Computed values

slab model of the tetragonal Hf₀.₅Zr₀.₅O₂ (110) surface (P42/nmc, free-standing, 2 cation layers), indexed with a = 3.6 Å, b = 3.6 Å, c = 5.2 Å, alternating Hf/Zr layers, coverage of 2 H₂O per 26 Å² surface cell on each side | r2SCAN+rVV10 (remark: this method missed its lab check; the bare film was held to its symmetry) | average adsorption energy E_ads per H₂O molecule, referenced to the clean slab (negative if favourable) -2.857 eV
a free-standing (001) film of 8 cation layers cut from polar orthorhombic (Pca21) HfO2, polar axis c, with 2 × (O replaced by 2 F) on each face per 26 Å² cell, faces named by its polarization as cut | r2SCAN+rVV10 (remark: not checked against measurements; the film left that phase as it relaxed, and what it became depends on the search; rough, as the bare film leaves this phase) | surface reaction energy for HF on the bare film, per O swapped for 2 F with H₂O eliminated (negative if downhill) -2.679 eV
a free-standing (111) film of 5 cation layers cut from cubic (Fm-3m) ZrO2, with 4 H2O taken up on each face per 45 Å² cell | one-shot HSE06 on r2SCAN+rVV10 orbitals and geometries (remark: the same calculation in r2SCAN+rVV10 missed its lab check; the film left that phase as it relaxed, and what it became depends on the search; the bare film was held to its symmetry) | average adsorption energy E_ads per H₂O molecule, referenced to the clean slab (negative if favourable) -1.003 eV